Simulation summary

Compound & Case & Theory & Remark & Result \\
\hline
coherent epitaxial Pd film on Ru(0001) & - & RPBE & the same calculation in r2SCAN+rVV10 missed its lab check on wetting & adsorption energy per atom of the first monolayer, free-atom reference (positive = exothermic) 3.57 eV; energy change per atom on swapping the first monolayer with the substrate's outermost layer 1.01 eV \\
reaction in water in which H$_2$O$_2$ oxidizes the Si–H bond of Si(SiH$_3$)(OH)$_2$–H (a molecular model of silicon) & extra explicit H2O: 3, etchant: 1 mol/L, reaction type: multistep oxidation & r2SCAN-D4/SMD//B3LYP-D4 & this method missed its lab check & ΔG‡(25 °C, largest rise from reactants or any earlier minimum) 61.2 kJ mol⁻¹; base-10 logarithm of the per-bond Eyring rate in s⁻¹ at 25 °C and an etchant concentration of 1 mol L⁻¹ 2.1 \\
atomic Co adsorbed on Co/Si-terminated CoSi(100) precovered with 8.5 SiCl per nm² & 1.17 nm² cell & RPBE//rev-vdW-DF2 & the same calculation in rev-vdW-DF2 missed its lab check on clean surfaces; the layer rearranges into a higher form than its reference, and a lower one may exist; the search may have missed a lower arrangement of the layer & formation energy relative to Co(s) -0.73 eV; ΔE$_{ads}$ relative to the clean surface (positive = weaker adsorption) -1.68 eV \\
pristine GaAs(110) & surface As atom (bonded to 3 Ga, and to Mo of the adsorbate; 0.3 Å below the adsorbate-free surface's top heavy atom) beside the adsorbed product of the step MoO2Cl2 → MoO2Cl* + Cl*, surface coverage 0.74 nm⁻² & r2SCAN ΔSCF on r2SCAN+rVV10 geometries & its lab check passed, but had no case like this; its calibration, in a metal, may not carry over; the product may have lower forms & As 3d5/2 XPS binding energy referred to the vacuum level of the surface before adsorption and calibrated to a single measured peak 46.21 eV \\
transition state of the gas-phase reaction Hf(CH3O)(MeCp)2(CH3) + Si(NH2)4 → Hf(CH3O)(MeCp)2(NH2) + Si(CH3)(NH2)3 & singlet path; second reactant: a molecular model of an amino group; surface modeled: silicon nitride & ωB97X-D3(BJ) & another of the model's groups binds in the highest saddle, which may lie too low & absolute value of the imaginary frequency 184 1/cm; Hf–Si distance for the extra bond between the two reactants 3.02 angstrom; Mayer bond order of the extra hafnium–silicon bond connecting the two reactant fragments 0.16; Hf–N distance for the extra bond between the two reactants 2.62 angstrom; Mayer bond order of the extra hafnium–nitrogen bond connecting the two reactant fragments 0.33; Σq_Hirshfeld (atoms of reactant 1) -0.16 e \\
a-InGaZnO (In:Ga:Zn = 3:1:2) & O atom (bonded to 3 In and 1 Zn; 3.78 Å from the defect) at an O vacancy (charge 0; the missing O was bonded to 3 In and 1 Zn; nearest metals Zn at 1.6 Å, In at 1.9 Å, In at 2.5 Å, In at 2.9 Å and In at 3.1 Å) & LAK on r2SCAN geometries & such values missed their lab check; a learned potential made the glass; it may ionize in a larger cell & nuclear quadrupole coupling constant C_Q of ¹⁷O 1.24 MHz \\
freestanding Hf$_{0.5}$Zr$_{0.5}$O$_2$ membrane with (001) faces and 2 cation layers, derived from the tetragonal P42/nmc polymorph & indexed using lattice parameters 3.6, 3.6 and 5.2 Å, alternating planes of hafnium and zirconium, uptake of 2 H$_2$O per 26 Å² cell on each face & r2SCAN+rVV10 & not checked against measurements & E$_{rel}$ of the parent crystal (reference: bulk monoclinic P21/c) 94.5 meV per cation \\
amorphous SiO2 with 4.1 OH per nm² & reaction [C2H3O2]* + HfCp(OMe)3 → OMe* + [C2H3O2]Hf(C5H5)(OMe)2 (HfCp(OMe)3 = (cyclopentadienyl)trimethoxohafnium) at a full inhibitor layer of acetic acid (bound by AcOH + OH* → C2H3O2* + H2O; 3.4 per nm²), less one molecule per cell,, 1.45 nm² cell, gas at 10 Pa & transition-state theory on ωB97M-V//r2SCAN+rVV10 & not checked against measurements; one patch of a glass that a learned potential made; the slab has a lower form; with estimated vibrations & log10(r$_{net}$ / s⁻¹) per site at 150 °C, competing reactions neglected -3.6; log10(r$_{net}$ / s⁻¹) per site at 250 °C, competing reactions neglected -3.8; log10(r$_{net}$ / s⁻¹) per site at 350 °C, competing reactions neglected -4.0 \\
F-covered amorphous HfO$_2$ (6.7 F atoms/nm²) & ligand transfer F* + Al(CH3)3 → CH3* + AlF(CH3)2, which hands CH3 to a top Hf atom (originally bonded to 5 F and 1 O), A = 1.19 nm² per surface cell & r2SCAN+rVV10 & one patch of a glass that a learned potential made; the surface is metastable, as it has a lower form & equilibrium length of the newly formed C-Hf bond in the optimized product structure 2.19 angstrom \\
single Cu adatom on Bi-substituted Mo(110) (Bi in 1/4 of the top layer) & - & r2SCAN+rVV10 & the added element's arrangement is assumed & closest Mo separation at the diffusion saddle point (lowest-barrier hop) 2.40 angstrom; transition-state height above the clean surface's topmost atom, for the lowest-barrier hop 1.39 angstrom; q$_{Bader}$ at the saddle point of the easiest hop -0.09 e; Hirshfeld spin moment (absolute value) of the diffusing adatom at the top of the lowest hopping barrier 0.00 Bohr magnetons \\
a-InGaZnO (In:Ga:Zn = 2:1:1) & O atom (bonded to 2 In and 2 Zn; 3.82 Å from the defect) at interstitial H (charge +1; as a hydroxyl; nearest metals Zn at 2.2 Å, Ga at 2.4 Å, Zn at 2.4 Å, In at 2.6 Å and In at 2.8 Å) & r2SCAN meta-GGA & not checked against measurements; a learned potential made the glass; without the cell's charged background, about 0.2 eV higher per unit of positive charge; with the core hole its sign may differ & initial-state O 1s binding energy relative to the average for oxygen in the defect-free film 0.35 eV; initial-state contribution to the O 1s binding energy shift, referenced to the same atom with no defect present 0.18 eV \\
initially bare Al(100), after adsorbing 25.1 O per nm² & 1.27 nm² cell & RPBE//r2SCAN+rVV10 & a rebuilt layer, which a real surface needn't reach; r2SCAN+rVV10 missed its lab check on level shifts & Φ 3.23 eV; work function change relative to the unmodified surface -1.01 eV \\